{"compound": "NiGaSi", "space_group": "F-43m", "method": "r2SCAN", "volume per atom [Å³/atom]": 13.8}
{"compound": "CaTl5PbH", "space_group": "P4/nmm", "method": "r2SCAN", "volume per atom [Å³/atom]": 27.0}
{"compound": "ZrAu2Cd", "space_group": "Fm-3m", "method": "r2SCAN", "magnetic moment per atom [μB/atom]": 0.00}
{"compound": "TcCoAlSi", "space_group": "F-43m", "method": "PBEsol", "volume per atom [Å³/atom]": 11.9}
{"compound": "ThGeTe", "space_group": "I4/mmm", "method": "r2SCAN+D4, for the best-conducting or the mean polarisation", "energy of the lowest-lying plasmon mode for the most conducting or the mean polarization [eV]": 1.22}
{"compound": "wurtz-stannite Li2CdSiS4", "method": "r2SCAN", "remark": "without LO-TO splitting", "highest Γ-point phonon frequency [1/cm]": 540}
{"compound": "Y4PtGa12", "space_group": "Im-3m", "method": "r2SCAN", "volume per atom [Å³/atom]": 18.5}
{"compound": "KBa2Au3", "space_group": "P-3m1", "method": "r2SCAN", "calculated density [g/cm³]": 8.03, "energy above the convex hull of competing phases [meV atom⁻¹]": 41, "E_coh per atom [eV atom⁻¹]": 3.16, "DOS at the Fermi level [per eV per atom]": 0.69}